We ran MACE-MPA-0 (machine-learned potential) on KScNb2O6 in P4/mmm and found that its atomic volume is 13 Å³/atom.